[GGA-PBE] D023 ZrAl3 (I4/mmm): lattice constant a = 4.015 angstrom, c-axis lattice parameter = 17.32 angstrom, mass density = 4.095 g/cm³, mean nearest-neighbor separation = 2.840 angstrom, minimum atomic pair distance r_min = 2.839 angstrom [lab value: a = 4.016, c = 17.32 Å (tetragonal), density 4.1 g/cm³ (tetragonal)]
[GGA-PBE] triclinic ordered In0.75Ga0.25P0.5As0.5 (P1, No. 1), lead replacing indium (Pb_{In}) (site 2 of 3), site fraction 1/12: lattice constant a = 4.231 angstrom, b-axis lattice constant = 7.331 angstrom, c-axis lattice parameter = 7.352 angstrom, mean dopant–neighbour distance over the 4 closest atoms = 2.736 angstrom, volume change per atom = 1.395 %
[r²SCAN] monoclinic Sb2AsS2 (C2/m, No. 12): lattice constant a = 11.09 angstrom, b-axis lattice constant = 3.956 angstrom, c-axis lattice parameter = 12.78 angstrom
[GGA-PBEsol] B1 indium(III) nitride, silicon replacing nitrogen (Si_{N}), site fraction 1/16: lattice constant a = 4.723 angstrom, mean dopant–neighbour distance over the 6 closest atoms = 2.520 angstrom, volume change per atom = 4.997 %